Simulation summary

compound	case	theory	longest Si-H bond length in the adsorbate [Å]
SiH4/NiSi(111) (Ni/Si termination, acac precoverage 1.9 × 10¹⁴ cm⁻²)	1.54 nm² cell, acac: acetylacetonate	rev-vdW-DF2	1.50